First-principles data

r2SCAN+rVV10 run on C₄H₃BrClN₃ (P2₁/c) finished: E_form = -0.1 eV atom⁻¹
r²SCAN run on Al₄Ga₂Sr₃ (P6̄m2) finished: E_form = -0.4 eV atom⁻¹
r²SCAN run on Ni4Rh3Ir2 (C2/m) finished: E_form = 0.0 eV atom⁻¹
r²SCAN run on Ag₃Mg₂Y₃ (Immm) finished: E_form = -0.2 eV atom⁻¹